Simulation summary

[r2SCAN] TaMn2S6 in C2/m, neutral H interstitial defect, 27-atom cell, chemical potentials of the pure elements (remark: doubtful: it includes the strain energy of another functional's geometry): E_f = 0.49 eV